- Nb3V2Ge in Cmmm: revTPSS DOS near EF (about ±0.4 eV) 1.043 states/eV per atom
- Ti5In in P2/m: r2SCAN meta-GGA DOS near EF (about ±0.4 eV) 1.223 states/eV per atom
- Ga3In2P4Sb in Imm2: PET-MAD-S 1.6 (machine-learned potential) formation energy from the elements -0.36 eV/atom
- ZrTiV2Si2 in P4mm, #99, with the lattice vectors of ZrTiTa2Si2: PET-MAD-S 1.6 (machine-learned potential) (remark: without LO-TO splitting) highest-frequency Γ mode without LO–TO splitting 351 cm^-1
- ordered Ta0.5Nb0.5Mo2 in P-3m1, #164: GGA-PBEsol compression modulus 252 GPa
- NbRhSi in F-43m, #216: PET-OMAD-S (machine-learned potential) softest optical mode frequency at q = 0 (negative if unstable) 252.7 cm^-1, κl,avg (300 K) 36.41 W/m·K, average lattice thermal conductivity of the isotopically pure crystal at 300 K 36.55 W/m·K
- NaPtPS4 in I4/mcm, #140, under 1 GPa pressure: r2SCAN meta-GGA (remark: without LO-TO splitting) highest-frequency Γ mode without LO–TO splitting 579 cm^-1
- LiFeF4 in Cmmm, #65, +1.6% [100] uniaxial strain, lateral dimensions fixed: r2SCAN meta-GGA highest phonon frequency at q = 0 for the cell used in the calculation 530.7 cm^-1, largest atomic spin magnetic moment 4.123 μ_B, strain energy 1.486 meV atom⁻¹, uniaxial stress σ (positive in tension) 2.678 GPa